free-standing TiO2(100) thin film (rutile, P42/mnm, 5 cation layers), no adsorbates by LDA on r2SCAN+rVV10 geometries (remark: not checked against measurements; these methods wrongly put other TiO2 phases below rutile) -> total energy referenced to the bulk rutile structure (space group P42/mnm) 372.6 meV per cation
polar orthorhombic (Pca21) Hf0.5Zr0.5O2 with Al on 6.25% of the cation sites, Si on 3.12% of the cation sites and compensating vacancies on 1.56% of the O sites, stress-free, one quasi-random Zr15Hf14Al2SiO63 cell by HSE06 on r2SCAN+rVV10 geometries (remark: not checked against measurements; the polar phase is strongly distorted) -> computed band-gap energy (counting any defect levels) 5.20 eV
amorphous HfO2 with 6.7 OH groups/nm², N atom (bonded to 2 C and Sn, and to Hf of the surface) of intact adsorbed Sn(NMe2)4, adsorbed at an areal density of 0.84/nm² by r2SCAN ΔSCF on r2SCAN+rVV10 geometries (remark: its lab check passed, but had no case like this; one small patch, and a learned potential made the glass; at best metastable, as a reacted form is lower; a bond of the surface opens) -> nitrogen 1s ionisation energy referred to the adsorbate-free surface's vacuum level after calibration against a single measured line 403.24 eV
Zn2SiO4 with an amorphous structure, reaction Zn-O + H2O → Zn-OH + H-O of one molecule with one Zn-O bond, one typical site: 1.9 Å bond, attacked Zn with 4 O neighbors, leaving O with 1 Si and 2 Zn neighbors, angles to the bond 113° and 119° by transition-state theory on r2SCAN+rVV10 (remark: not checked against measurements; a learned potential made the glass; other bonds change too; the search is unsure in glasses with a metal; rough, as the saddle's unstable mode wasn't resolved; the attacked bond doesn't fully break; includes a lasting rearrangement of the glass; a higher saddle may lie on the way; no tunnelling or back reaction) -> decadic logarithm of the rate in s⁻¹, normalised per bond, with the dissolved molecules in equilibrium with 1 bar of gas at 400 °C -4.3, decadic logarithm of the rate in s⁻¹, normalised per bond, with the dissolved molecules in equilibrium with 1 bar of gas at 900 °C -0.3
the reaction Ir(cyclo[CCH2CH2CHCHCH2CH2CH])(EtCp)* → Ir(EtCp)* + cyclo[CCH2CH2CHCHCH2CH2CH]* on Si-terminated IrSi(011) (axes b < a < c) by RPBE//rev-vdW-DF2 (remark: the path may rise further; the barrier may be far too high, as the path may not begin at the reactant's lowest pose; only an estimate, as no saddle converged) -> transition-state energy relative to the adsorbed reactant 0.90 eV
Si(100)-(2×1):H with one H on each dimer atom, etch step (*Si)2Si(OH)2 + H2O(g) + H2O(g) → (*Si)Si(OH)3 + *SiH + H2O(g) (H2O breaking the Si-Si back bond, with a second H2O as the proton's relay; once the site has reacted with 1 H2O), A = 1.18 nm² per surface cell by RPBE//r2SCAN+rVV10 (remark: r2SCAN+rVV10 missed its lab check on barriers) -> energy barrier from the adsorbed state 1.80 eV, E_TS relative to the separated reactants 1.38 eV, reverse barrier height referenced to the adsorbed products 1.59 eV
the gas-phase dissociative ionization e⁻ + AsOBr → AsBr + O⁺ + 2 e⁻ by PBE0-D3(BJ)//ωB97X-D3(BJ) (remark: not checked against measurements) -> thermochemical onset at 0 K 18.75 eV
amorphous SiO2 with 4.1 OH per nm², reaction O-H* + SiMe3(NEt2) → O-SiMe3* + HNEt2 (first ligand exchange), 1.45 nm² cell by rev-vdW-DF2//r2SCAN+rVV10 (remark: r2SCAN+rVV10 missed its lab check on barriers; a higher saddle may lie on the way; one patch of a glass that a learned potential made; the reference surface relaxed to a lower form; the saddle covers only a later part of the step) -> barrier height with respect to the start of the path 0.69 eV, TS energy vs. separated reactants -0.60 eV, E_b,rev referenced to the adsorbed products 0.86 eV, E_a,overall incl. desorption (largest energy increase from any state to a later one) 0.69 eV
zirconium(IV) silicate [I41/amd, No. 141], Y_Si defect by DFT-r2SCAN (remark: this charge state isn't settled) -> μ_Y in the PAW sphere at defect charge state q = +2 -0.01 μB
intergranular self-diffusion in fcc rhodium along the (114)[1-10] symmetric tilt boundary (Σ = 9) by DFT-r2SCAN (remark: this method missed its lab check) -> energy of formation of a Rh vacancy 1.32 eV, Rh self-interstitial atom formation energy 2.98 eV
the gas-phase dissociation IrI4⁻ → IrI3⁻ + I by ωB97M-V//ωB97X-D3(BJ) (remark: not checked against measurements; a ground state's spin is unsure) -> dissociation energy D_0 2.03 eV
amorphous In-Ga oxide (In:Ga = 1:5), In atom (bonded to 6 O; 3.45 Å from the defect) at interstitial H (charge -1; as H on metal; nearest metals Ga at 1.5 Å, Ga at 2.8 Å, Ga at 3.1 Å, Ga at 3.3 Å and In at 3.4 Å) by DFT-r2SCAN (remark: not checked against measurements; a learned potential made the glass; usually not the lowest form at this charge; without the cell's charged background, about 0.2 eV higher per unit of positive charge; with the core hole its sign may differ) -> initial-state In 1s core-level shift (CLS) from the mean In binding energy in the defect-free film -0.15 eV, In 1s BE shift (initial state only, same atom, defective minus pristine) -0.15 eV
Mo(C2H4)Cp2Cl adsorbed on Mo(110) by r2SCAN+rVV10//rev-vdW-DF2 (remark: the same calculation in rev-vdW-DF2 missed its lab check; some starts fell apart, so it may be short-lived) -> formation energy relative to Mo(s), CH4(g), HCl(g) and H2(g) 7.98 eV
acac ligand transfer from adsorbed Ru(acac)2 to the Ru(10-15) surface leaving adsorbed Ru(acac), acac: acetylacetonate by harmonic transition-state theory on rev-vdW-DF2 (remark: this method missed its lab check on barriers; the barrier may be too low, as DFT didn't follow the whole path) -> 200 °C forward rate constant, log10(k/s⁻¹) 9.2, 300 °C forward rate constant, log10(k/s⁻¹) 9.8, 400 °C forward rate constant, log10(k/s⁻¹) 10.2, log10 of the site-normalized backward rate constant in s⁻¹ at unit coverages, 300 °C 4.7
gaseous PtCl2(CO), name: carbonyldichloroplatinum by ωB97M-V//ωB97X-D3(BJ) (remark: not checked against measurements) -> IE_v 10.06 eV, adiabatic ionisation energy 9.89 eV, vertical EA 2.51 eV, adiabatic electron affinity E_ea 3.18 eV, vertical detachment energy of the anion 3.75 eV
gallium mononitride [P63mc, No. 186], ordered In-for-Ga substitution (1 per 2 Ga sites), WZ, GaInN2 cell, P3m1, net charge 0, full In (0001) planes, pure shear on the (10-10)[-12-10] slip system, other σ_ij relaxed by DFT-r2SCAN (remark: not checked against measurements; earlier instabilities weren't tested) -> theoretical shear strength at the first true-stress peak 12.3 GPa, engineering shear strain γ_m corresponding to the stress maximum 24.5 %, solute-induced relative change in the ideal shear strength (ISS) of the host -40.3 %
amorphous mixed oxide of indium, gallium and zinc in the atomic proportions 3:1:2, In atom (bonded to 6 O; 3.74 Å from the defect) at an O vacancy (charge 0; the missing O was bonded to 1 In, 2 Ga and 1 Zn; nearest metals In at 1.7 Å, Ga at 2.0 Å, Zn at 2.1 Å, Ga at 2.2 Å and In at 3.7 Å) by HSE06 on r2SCAN geometries (remark: such values missed their lab check, which had only other elements; a learned potential made the glass; it may ionize in a larger cell; the sign means little, as η is near 1) -> ¹¹⁵In nuclear quadrupole coupling constant (C_Q) 119 MHz
bare amorphous Al2O3, reaction AlCl3(py)* + pyridine(g) → AlCl3(py)2* (py = pyridine) at a top Al atom (originally bonded to 3 O), 1.11 nm² cell by RPBE//r2SCAN+rVV10 (remark: not checked against measurements; a state may be metastable; crowded by its periodic images; one patch of a glass that a learned potential made) -> energy change on ligand uptake 0.47 eV
bare, unpassivated NiSi(010) (space group No. 62, Pnma setting, b shortest), C atom (in C5H5; bonded to H and 2 C, and to Ni of the surface; one of 4 alike) of reacted MgCp2 (split into C5H5Mg (on Ni) and C5H5 (on Ni and Si)), adsorbed at an areal density of 0.89/nm² by r2SCAN ΔSCF on r2SCAN+rVV10 geometries (remark: not checked against measurements; the thin slab distorts; the surface is metastable, as it has a lower form; other products may be lower) -> core-level C 1s binding-energy shift (relative to C bonded to H, 2 C and Mg in gaseous MgCp2, after adding the adsorbate-free surface's work function) -0.85 eV, initial-state part of the C 1s shift (relative to C bonded to H, 2 C and Mg in gaseous MgCp2, after adding the adsorbate-free surface's work function) 1.77 eV, final-state (screening) part of the C 1s shift (relative to C bonded to H, 2 C and Mg in gaseous MgCp2, after adding the adsorbate-free surface's work function) -2.62 eV
a shorted capacitor of wurtzite AlN (0001) between Pd(110) electrodes, 8 cation planes thick, fcc Pd strained to fit the film, abrupt single-domain model, at the interface that the polarization points toward by r2SCAN+rVV10 (remark: not checked against measurements) -> interface distance d from the film's terminal cations to the electrode's first atomic layer 1.99 angstrom, electrode rumpling (first atomic layer) 0.11 angstrom, areal charge density σ of the nearer electrode half from Bader analysis -6.14 e/nm², mean Bader charge q_Bader of the film's outermost N -2.34 e, height of the film's outermost N atom relative to its last cation plane -0.59 angstrom
rutile magnesium difluoride, P_F defect, chemical potentials referenced to the elemental phases by DFT-HSE06 (remark: not checked against measurements) -> defect formation energy at mid-gap 9.75 eV, thermodynamically stable charge state at E_F = E_VBM + E_g/2 2 e, defect formation energy ΔH_D,q (q = +4, E_F = E_V) -6.19 eV, defect formation energy ΔH_D,q (q = +3, E_F = E_V) -3.23 eV, defect formation energy ΔH_D,q (q = +2, E_F = E_V) 0.28 eV, defect formation energy ΔH_D,q (q = +1, E_F = E_V) 5.13 eV
surface reaction Al(CH3)2ClF* + TaF4* ⟶ Ta(CH3)F4* + Al(CH3)ClF* on the Al-terminated Al3Ta(110) slab by RPBE//rev-vdW-DF2 (remark: this method puts whole depositions too far uphill) -> reaction energy with each species adsorbed separately 0.29 eV
hydrogen interstitial near the heterointerface of an amorphous HfO2 film on amorphous SiO2, 2.5 Å from interface 2 in a-SiO2, bonded to 1 O for q = +1 and to 1 Si for q = -1 by TASK (remark: one site in one model; includes a wider rearrangement of the stack; not converged with the cell's size; the same calculation in HSE06 missed its lab check) -> Fermi level above the amorphous HfO2 VBM at which charge states +1 and -1 have equal formation energy 2.90 eV
gas-phase reaction AlMe2(vinyl) → AlMe2 + vinyl by ωB97M(2)//PBE0-D3(BJ) (remark: not checked against measurements) -> bond-breaking enthalpy at 298 K 390.1 kJ mol⁻¹
(110) slab in vacuum with 6 cation layers cleaved from bulk rock-salt AlN (space group Fm-3m), no adsorbates by r2SCAN+rVV10 (remark: not checked against measurements) -> surface excess stress parallel to the cell edge of length 2.85 Å (positive values indicate tension) -8.91 N/m, diagonal component of the surface stress tensor perpendicular to the 2.85 Å lattice vector (tension taken as positive) 10.81 N/m, unsigned shear surface stress along the cell's 2.85 Å side 0.01 N/m
amorphous InGaZnO4 with a low mass density of 5.53 g cm⁻³, O atom (bonded to 2 In and 2 Ga; 2.80 Å from the defect) at an O vacancy holding one H (charge +1; as H on metal; the missing O was bonded to 3 In and 1 Ga; nearest metals Ga at 1.9 Å, In at 2.2 Å, In at 2.4 Å, In at 2.6 Å and Zn at 3.3 Å) by DFT-r2SCAN (remark: such values missed their lab check; a learned potential made the glass; includes a lasting rearrangement of the glass) -> NQCC C_Q for ¹⁷O 3.37 MHz, asymmetry parameter η of the electric field gradient tensor 0.71
anation of [Ga(H2O)6]³⁺ by C2H3O2⁻ in aqueous medium to yield [Ga(C2H3O2)(H2O)5]²⁺ and H2O, ligand, in any protonation state: acetate by PBE0-D3(BJ)/SMD//B3LYP-D4 with 12 explicit outer waters (remark: the same calculation in ωB97M-V/SMD missed its lab check; the method's mean absolute error on like measurements is 2.2 log units; a structure keeps a stray imaginary mode) -> log10 of the stability constant at 25 °C 5.3
CH2CHCHCH2* dissociation to CH2CHCCH2* + H* at the (211) surface of iridium by harmonic transition-state theory on rev-vdW-DF2 (remark: this method missed its lab check on barriers) -> 200 °C forward rate constant, log10(k/s⁻¹) 4.8, 300 °C forward rate constant, log10(k/s⁻¹) 6.2, 400 °C forward rate constant, log10(k/s⁻¹) 7.2, log10 of the site-normalized backward rate constant in s⁻¹ at unit coverages, 300 °C 7.5, log10 of the reactive sticking coefficient at 300 °C 0.0
process NbOF(g) + e⁻ → NbF(g) + O⁺(g) + 2e⁻ by B2GP-PLYP-D3(BJ)//ωB97X-D3(BJ) (remark: not checked against measurements) -> thermochemical onset at 0 K 21.35 eV
bond scission in Mo(OH)Cl4* yielding MoOCl4* + H* on hexagonal MoSi2(10-11) terminated by Si atoms by harmonic transition-state theory on r2SCAN+rVV10//rev-vdW-DF2 (remark: the same calculation in rev-vdW-DF2 missed its lab check on barriers; the surface itself rearranges) -> 200 °C forward rate constant, log10(k/s⁻¹) 3.9, 300 °C forward rate constant, log10(k/s⁻¹) 5.6, 400 °C forward rate constant, log10(k/s⁻¹) 6.7, log10 of the site-normalized backward rate constant in s⁻¹ at unit coverages, 300 °C 0.9
H adatom on the mixed Al/Ni-terminated NiAl(110) surface, 1.4 × 10¹⁴ H atoms/cm², lowest-energy position by rev-vdW-DF2 -> vertical offset of H above the highest atoms of the clean substrate 0.80 angstrom, r(H–nearest Ni) 1.69 angstrom, r(H–nearest Al) 2.01 angstrom, AIM atomic charge q_H -0.40 e
clean (0001) surface of cobalt, N atom (in C2H6N; bonded to 2 C, and to 2 Co of the surface) of the adsorbed product of the step SiMe3* → SiMe2* + Me* (earlier: SiMe3(NMe2) dissociates at its bond to NMe2), adsorbed at an areal density of 1.19/nm² by PBEsol ΔSCF on r2SCAN+rVV10 geometries (remark: not checked against measurements; the product may have lower forms) -> N 1s BE shift from N attached to 2 C and one Si in TMSDMA vapor, after addition of the adsorbate-free substrate's work function -0.59 eV